DFT results

We ran TASK on H added to a Si vacancy near the interface of amorphous SiO2 on amorphous InGaZnO4 (1.8 Å into the a-SiO2 from interface 1) (remark: one site in one model; the passivant doesn't stay bonded at the defect; the defect moves or rebonds away from this site; includes a wider rearrangement of the stack; an unsure charge correction; the same calculation in HSE06 missed its lab check) and found that its -1/-3 CTL referenced to the VBM of amorphous InGaZnO4 is 1.16 eV.